DFT results

ordered Ga0.5Al0.5Sb in P-4m2, Li dopant on a Ga site, ordered phase of the alloy by r2SCAN+rVV10 with HSE06 band edges (remark: a further charge may be stable) → highest stable charge state 0.00 e, lower limit of the stable charge states -2 e
ordered Ga0.875Al0.125As in F-43m, Zn dopant on an Al site, ordered phase of the alloy by DD-RSH-CAM (remark: this method missed its lab check) → highest stable charge state 0.00 e, lower limit of the stable charge states -1 e
ordered Mg0.125Zn0.875Se in F-43m, Ti interstitial defect, ordered phase of the alloy by r2SCAN with HSE06 band edges (remark: a lower state may be missing; a charge may not be stable; a further charge may be stable) → highest stable charge state 4 e
rhombohedral LAO in R-3c, Mo interstitial defect by r2SCAN with HSE06 band edges (remark: a lower state may be missing; the guest may have taken a host atom's site; a further charge may be stable) → highest stable charge state 6 e
zinc blende cadmium telluride, I dopant on a Te site by DD-RSH-CAM (remark: this method missed its lab check) → highest stable charge state 1 e, lower limit of the stable charge states 0.00 e
sphalerite (zinc sulphide), Cu interstitial defect by DFT-HSE06 (remark: a lower state may be missing; this method missed its lab check) → highest stable charge state 1 e, lower limit of the stable charge states 0.00 e
hexagonal cadmium selenide, Rh dopant on a Cd site by DFT-HSE06 → highest stable charge state 1 e, lower limit of the stable charge states 0.00 e
ordered Mg0.25Zn0.75Se in P-43m, Ta dopant on a Mg site, ordered phase of the alloy by DD-RSH-CAM → highest stable charge state 3 e, lower limit of the stable charge states 0.00 e